Simulation summary

- La3MoN5 [I4/mcm]: DFT (r2SCAN) cell volume per atom 15.7 Å^3/atom
- Ni3Pd [I4/mmm]: DFT (r2SCAN) cell volume per atom 11.7 Å^3/atom
- KY2Th6Al14Te2 [R-3m]: DFT (r2SCAN) cell volume per atom 25.2 Å^3/atom
- Rb2PdSi5S12 [P4/nbm]: DFT (r2SCAN) cell volume per atom 28.9 Å^3/atom
- V2AlB6 [R3m]: DFT (r2SCAN) cell volume per atom 8.3 Å^3/atom
- ReCoP [Pnma]: DFT (r2SCAN) cell volume per atom 11.7 Å^3/atom
- Tl7Sc9O24 [P-1]: DFT (r2SCAN) cell volume per atom 13.2 Å^3/atom
- BiScO4 [Pca21]: r2SCAN+rVV10 cell volume per atom 13.3 Å^3/atom
- Sr2Pt8As [Amm2]: DFT (r2SCAN) cell volume per atom 19.1 Å^3/atom
- Be19Sn3Ge20P38 [P2]: r2SCANh cell volume per atom 18.0 Å^3/atom
- PbGd8O13 [P21/m]: DFT (r2SCAN) cell volume per atom 15.0 Å^3/atom
- Li3IrPd4Cd4In4 [P4/mmm]: r2SCAN+rVV10 cell volume per atom 16.9 Å^3/atom
- ScTi2N3 [P4/nmm]: DFT (r2SCAN) cell volume per atom 10.1 Å^3/atom
- NdBeB2ON3 [P31c]: DFT (r2SCAN) cell volume per atom 9.5 Å^3/atom
- Ba32Ga12O [P-1]: r2SCAN+rVV10 cell volume per atom 41.4 Å^3/atom
- Ta5Nb7 [Cmmm]: DFT (r2SCAN) cell volume per atom 18.0 Å^3/atom